Computed values

Crystal	Space group	Theory	Remark	Result
defect chalcopyrite HgGa2Se4	I-4	r2SCAN	-	reaction energy for release of solid selenium 0.74 eV per Se atom; first-step mass loss due to Se release 13.8 %
Zn₄TeSe₃	No. 215	HSEsol	the crystal is unstable	reaction energy for release of solid selenium 1.673 eV per Se atom